{"formula": "Mn3O5", "sg": "P2/m, no. 10", "xc": "r2SCAN+U", "magnetization M [Bohr magnetons per atom]": 0.00}
{"formula": "Cu2IO6", "sg": "C2/m", "xc": "r2SCAN+rVV10", "remark": "the magnetic order is undecided", "magnetization M [Bohr magnetons per atom]": 0.33}